Calculated properties

## Ti₈C₃N₄ (C2/m, #12)
DFT (r2SCAN) results
modulus of rigidity: 182 GPa
E-modulus: 441 GPa

## M-type LuTaO4 (C2/c)
DFT (r2SCAN) results
electron self-trapping energy: 0.64 eV
electron polaron level depth (E_CBM − ε_pol): 1.61 eV

## SrAuGa (P213), (502) surface
r2SCAN+rVV10 results
remark: perhaps lowered by a distortion
γ_surf: 0.95 J m-2

## La5Ge3N (I4/mcm)
r2SCAN+rVV10 results
magnetic moment per atom: 0.00 μB/atom

## CdCu₂GeTe₂Se₂ (Fmm2, #42)
hybrid DFT (HSE06) results
calculated band gap: 0.60 eV

## BeLiN (P2₁/c, #14)
DFT (r2SCAN) results
ρ: 1.97 g cm⁻³
formation energy with respect to competing phases: -84 meV/atom
cohesive energy: 4.39 eV per atom

## ordered Ge₀.₁₂₅Si₀.₈₇₅V₂O₇ (R3̄, #148)
DFT (r2SCAN) results
compression modulus: 66 GPa

## Bi₁₆Al₃₁NbSb₁₆ (C2, #5), (111̄) facet
r2SCAN+rVV10 results
γ_surf: 0.66 J m-2

## CaB₂C₆ (Fmm2, #42)
DFT (r2SCAN) results
E_form: -0.21 eV per atom

## AgCu₄Er (F4̄3m, #216), (331) facet
r2SCAN+rVV10 results
γ_surf: 1.94 J m-2

## Al₂Ba₄NaB₈O₁₈Cl₃ (P4₂nm, #102), (101) facet
DFT (r2SCAN) results
γ_surf: 0.91 J m-2

## GaCd₂CuTe₄ (I4̄2m, #121), temperature: 300, carriers: holes, doping: 19
DFT (r2SCAN) results
AMSET-calculated p-type mobility at 300 K along the axis with the second-highest mobility: 78 cm²/Vs
ratio of POP to total scattering rate for holes in the pristine crystal at T = 300 K: 94 %
polar optical phonon scattering rate of holes in the pure crystal at 300 K: 36.8 per ps
hole drift mobility μ computed using AMSET at a carrier density of 10¹⁹ cm⁻³ and 300 K: 100 cm²/Vs
hole conductivity σp from AMSET (10¹⁹ holes/cm³, 300 K): 160 S/cm
maximum p-type power factor along the best axis at 300 K from AMSET: 27.4 μW/(cm K²)

## PdTc₂Hf₃ (P4/mmm, #123)
DFT (PBEsol) results
E_form: -0.61 eV per atom

## InSbS₄ (P2/m, #10)
G0W0 from r2SCAN (with r2SCAN's spin-orbit coupling added) results
calculated direct QP gap (G₀W₀+SOC): 1.59 eV
calculated G₀W₀+SOC gap difference Eg(direct) − Eg(fundamental): 0.35 eV

## V₇RuAg₈F₄₈ (R3̄, #148)
DFT (r2SCAN) results
E_form: -2.47 eV per atom

## Sb₂Se (P3̄m1, #164)
r2SCAN+D4 results
equilibrium crystal shape (ECS) elongation: 1
flatness of the Wulff construction: 2.34
largest {hkl} Wulff area fraction: 55 %
average surface energy of the equilibrium crystal shape: 0.29 J m-2
formation energy of a 5 nm nanoparticle: -0.054 eV per atom
Wadell sphericity of the Wulff polyhedron: 0.78

## TiAlFeO₅ (Cmc2₁, #36)
r2SCAN+U results
magnetic moment per atom: 0.00 μB/atom

## MgBa₂N₂ (I4/mmm, #139)
DFT (r2SCAN) results
magnetic moment per atom: 0.00 μB/atom

## Cs3OBr (P63/mmc)
the study of doping limits (r2SCAN+rVV10, against HSE06's band edges) results
upper limit of the Fermi level under n-type doping, measured down from the CBM: -0.51 eV
VBM-referenced Fermi energy at the hole-doping limit: 0.48 eV

## Cu₃Li (I4/mmm, #139)
DFT (r2SCAN) results
compression modulus: 107 GPa

## koechlinite (MoBi₂O₆)
DFT (r2SCAN) results
compression modulus: 45 GPa

## Sn₈CrZn₇Cu₁₆Se₂₄S₈ (P1, #1)
DFT (r2SCAN) results
ρ: 5.39 g cm⁻³
formation energy with respect to competing phases: 35 meV/atom
cohesive energy: 3.40 eV per atom

## Zr3Al3C (Fd-3m), interstitial H
DFT (r2SCAN) results
binding energy for single-H insertion: 0.98 eV
partial atomic volume of a single added H atom: -0.4 Å3
change in total magnetic moment of the cell on adding one H atom: 0.00 Bohr magnetons

## 1T-Nb₂CS₂
vdW-DF-cx results
ρ: 5.54 g cm⁻³
formation energy with respect to competing phases: 10 meV/atom
Fermi-level density of states: 0.27 per eV per atom

## NiSi64 (R-3m), interstitial N
DFT (r2SCAN) results
binding energy for single-N insertion: -0.52 eV
partial atomic volume of a single added N atom: 9.6 Å3
change in total magnetic moment of the cell on adding one N atom: 0.99 Bohr magnetons

## Bi₄GeTe₇ (P3̄m1, #164)
r2SCAN+rVV10 results
ρ: 7.44 g cm⁻³
formation energy with respect to competing phases: 11 meV/atom
cohesive energy: 2.87 eV per atom
observed: density = 7.638 g/cm³ (trigonal, calculated from lattice parameters)

## α-MnB₂O₄, gap: HSE06, wavelength: 589, thickness: 500
r2SCAN+U results
calculated Kane energy at the minimum direct band gap: 0.00 eV

## LiTbCu2P2 (P-3m1), (0001) surface
DFT (r2SCAN) results
remark: on (0001), N next to Li, H to Li and P
NH₃ dissociation barrier relative to the adsorbed molecule at the r2SCAN level: 1.49 eV
r2SCAN NH₃(g) dissociative chemisorption barrier: 0.78 eV
TS energy for NH₃ bond scission calculated with the r2SCAN meta-GGA: 0.784 eV

## Ce₄AgNa₄Rb₇F₂₄ (P1, #1)
r2SCAN+U results
ρ: 4.11 g cm⁻³
formation energy with respect to competing phases: 69 meV/atom

## ZrOTe (P4/nmm), neutral O vacancy
DFT (r2SCAN) results
net magnetic moment of the vacancy supercell relative to the pristine supercell: 0.00 Bohr magnetons

## ZrBe2 (P6/mmm), (11-22) surface
DFT (r2SCAN) results
electron work function: 3.76 eV

## NaGeSbO5 (C2/c)
hybrid DFT (HSE06) results
calculated band gap: 4.14 eV